Calculated properties

With MACE-MPA-0 (machine-learned potential), we obtain for PdAu4 (space group C2/m, #12) (+1.5% (010) biaxial strain) an average volume per atom of 17.7 Å³/atom.
Calculations on CdZnTe2 (space group P3m1) with PBEsol yield an average volume per atom of 30.7 Å³/atom.